When Mo (bcc, Im-3m) is measured, the mean surface energy is 2.2 J/m². The (110) surface of Mo (space group Im-3m) (15.7 Å film) was studied in LDA (remark: doubtful: it includes the strain energy of another functional's geometry), where its E_surf equals 3.34 J/m2.